Computed values

| Compound | Theory | Work of separation (WoS) [J m⁻²] | Shortest interfacial contact distance [angstrom] | V_CPD [eV] |
|---|---|---|---|---|
| HoMg(100) grown on CoPt(001) | r2SCAN+rVV10 | 4.60 | 2.82 | -2.21 |
| Im-3m Na(110) on Pm-3m ScPt(110) | r2SCAN+rVV10 | 1.10 | 2.86 | -0.695 |